Compound  Space group  System  Functional  Remark  Result
single K adatom on free-standing monolayer h-BN containing a B monovacancy with its 3 edge atoms substituted by O  -  at its final position after adsorption  r2SCAN+rVV10  this method missed its lab check  d_⊥ from the sheet mid-plane 2.43 Å
the reaction AlCl3* → AlCl2* + Cl* on Cu(111)  -  -  r2SCAN+rVV10//rev-vdW-DF2  the same calculation in rev-vdW-DF2 missed its lab check  activation energy from the adsorbed reactant 0.19 eV; saddle-point energy with respect to the gaseous reactant -1.49 eV
GaAl7N8  Cm  W on Ga's site, an ordered alloy  DFT (r2SCAN)  -  Bader charge of the W atom in charge state +3 2.56 e; Bader charge of the W atom in charge state +2 2.26 e; Bader charge of the W atom in charge state +1 1.94 e; Bader charge of the W atom in charge state -1 1.04 e; Bader charge of the W atom in charge state -2 0.65 e
Al(C2H5)F2(a) → AlF2(a) + C2H5(a) at the Al-terminated RuAl(100) surface  -  -  optB88-vdW//rev-vdW-DF2  the same calculation in rev-vdW-DF2 missed its lab check  activation energy from the adsorbed reactant 1.32 eV; saddle-point energy with respect to the gaseous reactant -1.26 eV
isolated system of one neutral scandium atom and one neutral rhenium atom  -  lowest-lying state found, central collision (b = 0), energy in the centre-of-mass frame  scalar-relativistic r2SCAN  not checked against measurements; lacks spin-orbit coupling, which matters here  distance of closest approach at 1 eV 1.665 Å; distance of closest approach at 3 eV 1.593 Å; distance of closest approach at 10 eV 1.457 Å; distance of closest approach at 30 eV 1.280 Å; distance of closest approach at 100 eV 1.052 Å
single O2 molecule in an interstitial position in amorphous 1:2 In-Zn oxide  -  adjacent to a void, where the charge 0 state is a triplet O2 molecule with no metal bound to either O  HISS  a learned potential made the glass; not checked against measurements, and a related check on crystals missed; one site in one model  transition level ε(2−/0) measured down from the CBM 1.03 eV; transition level ε(−/0) measured down from the CBM 0.92 eV; transition level ε(2−/−) measured down from the CBM 1.14 eV
aqueous half-reaction [MoOF4(H2O)]⁻ + e⁻ ⇌ [MoF4(OH)2]²⁻  -  -  r2SCAN-D4/SMD//B3LYP-D4 with no outer waters and a literature proton hydration energy  the same calculation in ωB97M-V/SMD missed its lab check; the method's mean absolute error on like measurements is 0.26 V  standard-state reduction potential referenced to SHE -1.14 V
pristine Mo(110) compared to a-SiO2 with a surface OH density of 4.1 per nm²  -  initial uptake of Mo(CO)6 after the inhibitor 1,3-dimethylimidazol-2-ylidene (100 Pa; a layer with a one-molecule gap in each cell wherever it stays, which leaves SiO2 with none), precursor pressure at the surface 10 Pa  transition-state theory on optB88-vdW//r2SCAN+rVV10 (no better than guessing on published processes)  r2SCAN+rVV10 missed its lab check on sticking probabilities; first steps on ideal surfaces, not a film's selectivity; one patch of a glass that a learned potential made; the slab has a lower form; this approach missed its lab check on selectivity; uptake on Mo(110) is rough; uptake on SiO2 may be too high  log10 of the uptake rate ratio of Mo(110) to SiO2 at 150 °C 7.1; log10 of the uptake rate ratio of Mo(110) to SiO2 at 250 °C 6.6; log10 of the uptake rate ratio of Mo(110) to SiO2 at 350 °C 6.2
the aqueous cleavage of the B-O bond of B(OH)2-OSi(OH)3 (a cluster model of borosilicate glass) by water (helped by F⁻)  -  3 further explicit waters, etchant at 1 mol/L, associative path  LC-ωPBE-D3(BJ)/SMD//B3LYP-D4  this method missed its lab check  Gibbs free energy barrier at 25 °C (largest rise from the reactants or any preceding minimum) 45.6 kJ/mol; lg(k/s⁻¹) per bond from Eyring theory at 25 °C and c(etchant) = 1 mol/L 4.8
In-Ga-Zn oxide (amorphous, 1:1:2 metal atomic ratio)  -  O atom (bonded to 1 In, 1 Ga and 2 Zn; 3.07 Å from the defect) at interstitial H (charge +1; as a hydroxyl; nearest metals Ga at 2.4 Å, Zn at 2.6 Å, Zn at 2.8 Å, Ga at 2.8 Å and In at 3.0 Å)  HSE06 on r2SCAN geometries  such values missed their lab check; a learned potential made the glass  C_Q (e²qQ/h) of ¹⁷O -3.12 MHz
non-crystalline Al2SiO5  -  reaction Si-O + NH3 → Si-NH2 + H-O of one molecule with one Si-O bond, for cleavage of one typical Si–O bond of length 1.66 Å, Si center bound to 4 O, departing O bound to 1 Si and 2 Al, angles at O of 106° and 116° to the bond  transition-state theory on r2SCAN+rVV10  not checked against measurements; a learned potential made the glass; other bonds change too; may be several orders of magnitude too high; the search is unsure in glasses with a metal; includes the molecule's move from another atom, where it may react more easily; the attacked bond doesn't fully break; no tunnelling or back reaction  log10 of the first-order rate constant in s⁻¹ at 25 °C for a molecule adjacent to the bond -31.6
β-Si3N4(0001) with 6.0 NH2 and 6.0 NH per nm²  -  band of the antisymmetric N-C stretch of CH3 bonded to N (mixed with the skeletal bend at Si bonded to two C and two N; one mode per cell) at the reacting site after the step N-H* + SiMe2(NMe2)2 → N-SiMe2(NMe2)* + HNMe2, 1.5 nm² cell  rev-vdW-DF2  the product may have lower forms  average length of the stretching bonds 1.457 Å
α-cristobalite SiO2(101) with 4.9 single silanols per nm²  -  etch step (*CH2)(*O)2SiF + HF(g) + HF(g) → (*CH2)(*O)SiF2 + *OH + HF(g) (HF breaking the Si-O back bond, with a second HF as the proton's relay; CH2 in place of one of the site's O neighbours), 1.63 nm² cell  transition-state theory on HSE06-D3(BJ)//r2SCAN+rVV10  r2SCAN+rVV10 missed its lab check on barriers; a higher saddle may lie on the way  log10 of the rate constant in s⁻¹ for reaction from the adsorbed state at 25 °C -18.1; log10 of the rate constant in s⁻¹ for reaction from the adsorbed state at 250 °C -5.3; log10 of the rate constant in s⁻¹ for reaction from the adsorbed state at 600 °C 1.5
antipolar orthorhombic (Pbca) Hf0.5Zr0.5O2 co-doped with 12.5 cat.% Gd and 12.5 cat.% Nb  -  zero pressure, one Hf12Zr12Gd4Nb4O64 SQS  DFT (r2SCAN)  not checked against measurements  shortest cell edge in the pseudocubic setting 5.054 Å; length of the middle pseudocubic axis 5.114 Å; maximum pseudocubic lattice parameter 5.268 Å
wurtzite CdS  P63mc  P on S's site  DD-RSH-CAM  a charge may not be stable; this method missed its lab check on levels  zero-phonon transition energy for electron capture by the q = 0 defect 1.61 eV; lattice relaxation energy for electron capture by the 0 charge state 0.49 eV; mean phonon energy ħω for electron capture at q = 0 25 meV; lower bound on the Huang–Rhys factor S for electron capture in charge state 0 19.3; classical electron capture barrier for charge state 0 0.65 eV; PL band maximum ħω_max for radiative capture of a CBM electron in charge state 0 1.13 eV
wurtzite AlN(0001) thin film sandwiched between IrAl(110) electrodes under short-circuit conditions  -  8 cation planes thick, CsCl-type IrAl strained to fit the film, abrupt single-domain model, polarized from bottom to top, with one N moved from the film's outermost layer into the electrode at the top interface, one per 83 Å², neutral cell, planes counted from the interface that the polarization points away from  r2SCAN+rVV10  not checked against measurements; the electrode is strained by up to 5.8%  out-of-plane polar displacement of cations relative to anions in cation layer 1 0.57 Å; out-of-plane polar displacement of cations relative to anions in cation layer 2 0.58 Å; out-of-plane polar displacement of cations relative to anions in cation layer 3 0.58 Å; out-of-plane polar displacement of cations relative to anions in cation layer 4 0.58 Å; out-of-plane polar displacement of cations relative to anions in cation layer 5 0.58 Å; out-of-plane polar displacement of cations relative to anions in cation layer 6 0.58 Å
gaseous RhCl(CO)3  -  name: tricarbonylchlororhodium  binary-encounter-Bethe (BEB) theory on Hartree-Fock orbitals with an ωB97M-V threshold  not checked against measurements; Hartree-Fock's electronic state may differ from DFT's  total electron-impact ionization cross section at 70 eV 15.2 Å²; total electron-impact ionization cross section at 100 eV 15.3 Å²; total electron-impact ionization cross section at 200 eV 12.9 Å²; total electron-impact ionization cross section at 500 eV 7.99 Å²; total electron-impact ionization cross section at 1000 eV 4.95 Å²
wz-Al0.67Sc0.33N with a cation-site In concentration of 12.5%  -  zero stress, single Al26Sc16In6N48 SQS, monodomain state  r2SCAN+rVV10  this method missed its lab check  piezoelectric tensor component d33 21.0 pm/V; piezoelectric tensor component d31 -7.8 pm/V; piezoelectric tensor component d15 -2.9 pm/V; piezoelectric strain coefficient d33,f of a laterally clamped film, along c 11.32 pm/V
cubic Ta  No. 229  sheared along [-1-11] on (112), cell otherwise free to relax  DFT (r2SCAN)  past the first instability in r2SCAN  separation of the neighboring tantalum atoms pulled apart most when sheared to 17.5% strain 3.602 Å; separation of the neighboring tantalum atoms pulled apart most when sheared to 19.1% strain 3.631 Å; separation of the neighboring tantalum atoms pulled apart most when sheared to 21% strain 3.666 Å; separation of the neighboring tantalum atoms pulled apart most when sheared to 24.5% strain 3.732 Å
V-substituted orthorhombic Pca2_1 ZrO2 (V on 12.5% of cation sites) compensated by vacancies on 3.12% of cation sites  -  zero pressure, one Zr27V4O64 SQS  r2SCAN+rVV10  not checked against measurements; uncertain, as one strain is very soft  Hill bulk modulus, B_H 172 GPa; Hill-averaged shear modulus 75 GPa
aqueous-phase dissociation according to [BiF2(H2O)5]⁺ ⇄ H⁺ + [BiF2(OH)(H2O)2] + 2 H2O  -  -  ωB97M-V/SMD//B3LYP-D4 with 12 explicit outer waters plus a DLPNO-CCSD(T) correction found without them  the same calculation in ωB97M-V/SMD missed its lab check; the method's mean absolute error on like measurements is 1.9 log units  acidity constant pK_a at 25 °C 1.3
amorphous In-Ga oxide (In:Ga = 1:2)  -  O atom (neighbours Ga at 1.86 Å (which has 5 O), In at 2.01 Å (5 O), In at 2.21 Å (5 O)), defect-free, quenched sample 2  LAK ΔSCF on r2SCAN geometries  not checked against measurements; a learned potential made the glass  O 1s XPS binding energy shift vs. the mean over O atoms in the defect-free film -0.32 eV
diamond cubic Si  Fd-3m  interstitial Si, charge +1, spin 1/2, about C3v symmetry, nucleus: Si with 4 Si at 2.35 to 2.39 Å, 5.19 Å from the atom with the most spin  hybrid DFT (HSE06)  this charge is never the stable one  Voronoi atomic spin population ρ 0.016 electrons; atomic s spin population ρ_s (PAW sphere) 0.001 electrons; integrated p spin density inside the atomic PAW sphere 0.006 electrons
OH⁻-induced splitting of GeF3-SiH3 (SiGe model cluster) at its Ge–Si bond under aqueous conditions  -  1 M etchant, 3 more waters treated explicitly, associative channel  PBE0-D3(BJ)/SMD//B3LYP-D4  this method missed its lab check; ωB97M-V's barriers for Ge and SiGe are far above those from measured etch rates  Gibbs free energy barrier at 25 °C (largest rise from the reactants or any preceding minimum) 147.6 kJ/mol; lg(k/s⁻¹) per bond from Eyring theory at 25 °C and c(etchant) = 1 mol/L -13.1